First-principles data

Compound, Symmetry, Case, Method, Result
(100)-oriented tetragonal RuNb surface, P4/mmm, "top layer Nb, then Ru and, on the other side, top layer Ru, then Nb", r²SCAN, averaged surface energy E_surf 2.52 J m-2; mean tensile surface stress averaged over in-plane directions 1.2 N/m
Sr5Nb4O15, P-3c1, "(01-11) surface, ending in SrO2 (out of SrO3) over SrO, O (out of SrO3) and O and, on the other side, ending in SrO2 (out of SrO3) over O (out of SrO3) and O", r²SCAN, averaged surface energy E_surf 1.08 J m-2; occupied surface-state level above the bulk VBM 0.22 eV; mean tensile surface stress averaged over in-plane directions 0.4 N/m
(001)-oriented tetragonal Cu₄TiSc surface, P4/mmm, "top layer Sc, then Cu and, on the other side, top layer Cu, then Cu and Ti", r²SCAN, averaged surface energy E_surf 1.93 J m-2; mean tensile surface stress averaged over in-plane directions 1.8 N/m
(0001)-oriented trigonal U₂N₂Se surface, P3̄m1, "top layer Se, then U and, on the other side, top layer U, then N", r²SCAN, averaged surface energy E_surf 1.37 J m-2; mean tensile surface stress averaged over in-plane directions -1.0 N/m
(110)-oriented cubic Ir₁₉Mg₁₀B₁₆ surface, I4̄3m, "top layer Mg₄Ir₃B₄, then 2 Ir and, on the other side, top layer 2 Ir, then B, Ir₂B₂ and MgIr₂B", r²SCAN, averaged surface energy E_surf 1.95 J m-2; mean tensile surface stress averaged over in-plane directions 1.4 N/m
(031)-oriented orthorhombic Cr₈P₅ surface, Amm2, "top layer Cr, then Cr and P and, on the other side, top layer P, then Cr₂P₂", r²SCAN, averaged surface energy E_surf 1.57 J m-2; mean tensile surface stress averaged over in-plane directions 0.3 N/m
NbSn2, Fddd, "(001) surface, ending in Sn over Nb and, on the other side, ending in 2 Sn over Sn", r²SCAN, averaged surface energy E_surf 1.11 J m-2; mean tensile surface stress averaged over in-plane directions 1.2 N/m
Hg4Te2SeS, I-42m, "(001) surface, ending in half a plane of Hg over SeS and, on the other side, ending in half a plane of Hg over 2 Te", r²SCAN+rVV10, averaged surface energy E_surf 0.24 J m-2; mean tensile surface stress averaged over in-plane directions 0.2 N/m